Computed values

product complex of the gas-phase protolysis Al(CH3CH(CH3)O)(CH3)2 + HCl → Al(CH3)2Cl + CH3CH(CH3)OH, singlet state; ωB97X-D3(BJ); aluminum–oxygen distance for the bond that the reaction cleaves: 1.96 Å; Al-O Mayer bond order (bond broken by the reaction): 0.48; hydrogen–chlorine distance for the bond that the reaction cleaves: 3.54 Å; H-Cl Mayer bond order (bond broken by the reaction): 0.00; aluminum–chlorine distance for the bond that the reaction forms: 2.17 Å; Mayer bond order (MBO) of the Al–Cl bond created during the reaction: 1.01
rutile SnO2, substitutional rhenium on the tin site, dopant-favourable growth limit, (Δμ_Re, Δμ_Sn) = (0, -0.68) eV with respect to the elements; r²SCAN with HSE06 band edges (remark: not checked against measurements); defect formation energy of the +3 charge state for E_F at the valence band edge: -4.50 eV; defect formation energy of the +2 charge state for E_F at the valence band edge: -4.03 eV; defect formation energy of the +1 charge state for E_F at the valence band edge: -2.16 eV; defect formation energy of the 0 charge state for E_F at the valence band edge: 0.48 eV; E_form (E_F at midgap): -1.18 eV
clean Cu(100), ordered monolayer of the thiol C11H24S (R-SH → RS* + ½ H2, R = undecyl), molecular coverage 4.51 nm⁻², 2 per periodic cell; rev-vdW-DF2 (remark: this kind of calculation missed its lab check; without the metal adatoms that real thiolates bind; such changes were mostly too negative); ΔΦ: -1.84 eV
C [Fd-3m, #227], substitutional nickel dopant, total magnetization (μB): 3 for q = -1, 2 for q = -2; DD-r²SCAN; trap level E_t − E_v (−1/−2): 4.85 eV; trap depth E_c − E_t (−1/−2): 0.74 eV